With r2SCAN+rVV10//rev-vdW-DF2, we obtain for SiHF₂* → SiHF* + F* on Si-terminated HfSi(210) (b < c < a) (remark: not checked against measurements) a reaction energy for separately adsorbed reactants and products of -0.19 eV. With HSE06 ΔSCF on r2SCAN+rVV10 geometries, we obtain for a Cl atom (in Cl3HSW; bonded to W; accepting 2 H bonds from O; one of 3 alike) of the adsorbed product of the step O-WCl4* + H2S → O-WCl3(SH)* + HCl (earlier: WCl5 binds at O-H and loses Cl as HCl) on α-cristobalite SiO₂(101) slab with single (Q3) silanols at a coverage of 4.9 nm⁻² (surface concentration Γ = 0.61 nm⁻²) (remark: its lab check passed, but had no case like this; the product may have lower forms) a Cl 2p3/2 core-level binding energy (CLBE, from the surface's pre-adsorption vacuum level, aligned to one measured peak) of 205.22 eV. Calculations on gaseous Ni(Me-amd)2 (name: bis(N,N'-dimethylacetamidinato)nickel) with G0W0@ωB97X-D3(BJ)//ωB97X-D3(BJ) (remark: not checked against measurements) yield a binding energy of the occupied level numbered 1 from the HOMO, degenerate sets counted once of 6.9 eV, a binding energy of the occupied level numbered 2 from the HOMO, degenerate sets counted once of 7.3 eV, a binding energy of the occupied level numbered 3 from the HOMO, degenerate sets counted once of 7.5 eV, a binding energy of the occupied level numbered 4 from the HOMO, degenerate sets counted once of 7.5 eV, a binding energy of the occupied level numbered 5 from the HOMO, degenerate sets counted once of 8.7 eV and a binding energy of the occupied level numbered 6 from the HOMO, degenerate sets counted once of 8.8 eV. Calculations on the dissociation of adsorbed (CH₃)₃CNH₂ into adsorbed CH₃C(CH₂)(CH₃)NH₂ and H on Ir(111) at an EtCp precoverage of 1.9 nm⁻² (simulation cell of 1.61 nm² in the surface plane) with RPBE//rev-vdW-DF2 (remark: any barrier to entering the layer is left out) yield a transition-state energy referenced to the vapor-phase reactant of 1.34 eV. With RPBE//rev-vdW-DF2, we obtain for the step in which adsorbed CH₃NC(CH₃)O and adsorbed O react to give adsorbed CH₃C(O)NCH₂ and adsorbed OH on Ni(111) (remark: the program warned about an electronic state) an E_a relative to separately adsorbed reactants of 1.53 eV. With r2SCAN, we obtain for GaAs (F-43m) with Ca replacing 1.56% of the Ga atoms (3.4×10²⁰ cm⁻³) (neutral dopants in a periodic supercell, undoped r2SCAN lattice parameters, without SOC) (remark: not checked against measurements) an energy shift upon doping of the lowest component of the split valence band maximum of -0.335 eV, a weight of the lowest split VBM level in the spectral function of 8 %, a doping-induced shift of the second-lowest sublevel of the split valence band edge of 0.042 eV and a spectral weight in the next-to-lowest level arising from valence band edge splitting of 90 %. With binary-encounter-Bethe (BEB) theory on G0W0 levels//ωB97X-D3(BJ), we obtain for gaseous PCl4 (name: phosphorus tetrachloride) (remark: not checked against measurements) an incident electron energy at maximum ionization cross section of 68 eV. With r2SCAN+rVV10, we obtain for NMe3 adsorbed on Si(111), with one H on each top Si atom (non-dissociative adsorption, θ = 0.87 nm⁻²) a surface preparation energy (distortion to the adsorption geometry) of 0.01 eV, an adsorbate deformation energy of 0.00 eV, an interaction energy between the distorted adsorbate and distorted surface of -0.31 eV and a nonlocal dispersion contribution to the adsorption energy of -0.21 eV. With HSE06, we obtain for interstitial Co in α-Al2O3 [R-3c] (charge +2, spin 3/2, about Ci symmetry, nucleus: Al with 6 O at 1.83 to 2.03 Å, 3.69 Å from the atom with the most spin, mean of 2 alike) (remark: the isotropic part lacks core polarization) a ²⁷Al principal hyperfine constant A_ii (smallest in magnitude) of 1.04 MHz, a principal ²⁷Al hyperfine coupling of second-largest magnitude of 1.15 MHz and a largest-magnitude principal value of the ²⁷Al hyperfine tensor of 2.68 MHz. Calculations on a Zn atom (neighbours O at 1.95, 1.96, 2.04 and 2.10 Å; nearest metal Zn at 2.89 Å; 2.23 Å from the defect) at an O vacancy (charge +2; the missing O was bonded to 1 In, 1 Ga and 2 Zn; nearest metals Zn at 2.2 Å, Zn at 2.4 Å, Ga at 2.5 Å, In at 2.6 Å and Ga at 3.5 Å) in amorphous InGaZnO₄ with HSE06 on r2SCAN geometries (remark: such values missed their lab check; a learned potential made the glass) yield a ⁶⁷Zn C_Q of 29.7 MHz and a η_Q of 0.83. Calculations on the reaction Mo(CH2CHCH2)4* → Mo(CH2CHCH2)3(CH2CHCH)* + H* on Mo(110) precovered with 2.9 CH2CHCH2 per nm² (1.75 nm² cell) with r2SCAN+rVV10//rev-vdW-DF2 (remark: the same calculation in rev-vdW-DF2 missed its lab check on clean surfaces' barriers; the layer rearranges into a higher form than its reference, and a lower one may exist; the search may have missed a lower arrangement of the layer; a lower path may have been missed; any barrier to entering the layer is left out) yield a transition-state energy referenced to the vapor-phase reactant of -0.50 eV. Calculations on polar orthorhombic (Pca21) Hf₀.₅Zr₀.₅O₂ ((101) growth plane, -1% biaxial strain, disorder represented by a single quasi-random Hf₁₆Zr₁₆O₆₄ supercell) with r2SCAN+rVV10 yield an avg. polar displacement of anions vs. ideal fluorite lattice sites of 0.295 Å.